Q: What does r2SCAN meta-GGA give for the hexagonal intermetallic PtAu3 (11-20) surface [P-6m2] (4.2 Å thick film)?
A: The work function is 5.12 eV.